DFT results

Calculations on gamma-MoC (space group P-6m2) with r²SCAN yield an rms Fermi velocity of 6.10 10⁵ m/s, an intraband plasma frequency for a-axis polarisation of 4.39 eV, a b-axis plasma frequency of 4.39 eV and a c-axis plasma energy ħω_p of 3.90 eV. With r²SCAN, we obtain for MgHfPd (space group P4/nmm) an rms Fermi velocity of 5.95 10⁵ m/s, an intraband plasma frequency for a-axis polarisation of 5.52 eV, a b-axis plasma frequency of 5.52 eV and a c-axis plasma energy ħω_p of 4.19 eV. With r²SCAN, we obtain for CrB-type VB an rms Fermi velocity of 4.52 10⁵ m/s, an intraband plasma frequency for a-axis polarisation of 3.50 eV, a b-axis plasma frequency of 4.43 eV and a c-axis plasma energy ħω_p of 4.38 eV. Calculations on Ta4CN (space group P-3m1) with r²SCAN yield an rms Fermi velocity of 6.39 10⁵ m/s, an intraband plasma frequency for a-axis polarisation of 5.18 eV, a b-axis plasma frequency of 5.18 eV and a c-axis plasma energy ħω_p of 6.06 eV. With r²SCAN, we obtain for Sc2RuRh (space group Fm-3m) an rms Fermi velocity of 7.61 10⁵ m/s, an intraband plasma frequency for a-axis polarisation of 6.46 eV, a b-axis plasma frequency of 6.46 eV and a c-axis plasma energy ħω_p of 6.46 eV. With r²SCAN, we obtain for In4PS8 (space group F-43m) an rms Fermi velocity of 6.05 10⁵ m/s. With r²SCAN, we obtain for HfVMo (space group Imma) an rms Fermi velocity of 3.07 10⁵ m/s, an intraband plasma frequency for a-axis polarisation of 5.12 eV, a b-axis plasma frequency of 3.39 eV and a c-axis plasma energy ħω_p of 3.51 eV. With r²SCAN, we obtain for Ti2GaSi3 (space group Amm2) an rms Fermi velocity of 4.59 10⁵ m/s, an intraband plasma frequency for a-axis polarisation of 3.00 eV, a b-axis plasma frequency of 4.52 eV and a c-axis plasma energy ħω_p of 2.70 eV. Calculations on RuBe4 (space group I4/m) with r²SCAN yield an rms Fermi velocity of 3.58 10⁵ m/s, an intraband plasma frequency for a-axis polarisation of 2.43 eV, a b-axis plasma frequency of 2.43 eV and a c-axis plasma energy ħω_p of 3.35 eV. With r²SCAN, we obtain for ScHfSb (space group I4/mmm) an rms Fermi velocity of 3.33 10⁵ m/s, an intraband plasma frequency for a-axis polarisation of 3.72 eV, a b-axis plasma frequency of 3.72 eV and a c-axis plasma energy ħω_p of 2.83 eV. Calculations on CaAgGe2 (space group Pnma) with r²SCAN yield an rms Fermi velocity of 5.93 10⁵ m/s, an intraband plasma frequency for a-axis polarisation of 3.07 eV, a b-axis plasma frequency of 4.43 eV and a c-axis plasma energy ħω_p of 2.03 eV. Calculations on ZrGe (space group Pnma) with r²SCAN yield an rms Fermi velocity of 4.87 10⁵ m/s, an intraband plasma frequency for a-axis polarisation of 2.29 eV, a b-axis plasma frequency of 2.31 eV and a c-axis plasma energy ħω_p of 2.45 eV. Calculations on CaPd2As (space group Pnma) with r²SCAN yield an rms Fermi velocity of 3.36 10⁵ m/s, an intraband plasma frequency for a-axis polarisation of 2.32 eV, a b-axis plasma frequency of 3.26 eV and a c-axis plasma energy ħω_p of 1.80 eV. Calculations on Ra2Ge (space group Fm-3m) with r²SCAN yield an rms Fermi velocity of 2.98 10⁵ m/s. With r²SCAN, we obtain for Ca4GaSi3 (space group Pmm2) an rms Fermi velocity of 5.16 10⁵ m/s, an intraband plasma frequency for a-axis polarisation of 2.58 eV, a b-axis plasma frequency of 3.34 eV and a c-axis plasma energy ħω_p of 0.60 eV. With r²SCAN, we obtain for Hf3B4 (space group Immm) an rms Fermi velocity of 6.02 10⁵ m/s, an intraband plasma frequency for a-axis polarisation of 5.65 eV, a b-axis plasma frequency of 3.77 eV and a c-axis plasma energy ħω_p of 3.31 eV.